Computed values

PBEsol ΔSCF on r²SCAN+rVV10 geometries predicts that a surface Ru atom (bonded to 9 Ru, and to N of the adsorbate; 1.1 Å below the adsorbate-free surface's top heavy atom) beside the adsorbed product of the step Ti(NMe2)4 → Ti(NMe2)3* + NMe2* on Ru(0001)-p(2×2)-O (θ = 1/4, hcp sites) (surface coverage 0.99 nm⁻²) (remark: its lab check passed, but had no case like this; the product may have lower forms) has a core-level Ru 3d5/2 binding energy (from the Fermi level, calibrated to one measured line) of 280.00 eV and a core-level Ru 3d5/2 binding-energy shift (relative to the substrate's own line) of 0.01 eV.